When a vacancy–W defect pair (VO–WHf) in monoclinic HfO2 (charge +2, spin 1, on the O site with 3 Hf at a mean 2.08 Å, about C1 symmetry, nucleus: Hf with 7 O at 2.04 to 2.35 Å, 3.48 Å from the atom with the most spin) is calculated with PBEsol on HSE06 geometries, the ∫(ρ↑ − ρ↓) dV over the atom's Voronoi cell is 0.008 electrons.